formula; space group; system; method; result
Te2SeO9; No. 165; (11-26) surface; r²SCAN+rVV10; VBM depth below vacuum 7.70 eV
Ag2CuF6; No. 14; -; PBE0; calculated band gap 3.37 eV
MnPdZn; No. 123; (201) surface; r2SCAN; surface energy per unit area 1.49 J m⁻²
NiFe2TaO6; P1; -; r²SCAN+U; net spin moment 0.70 μB/atom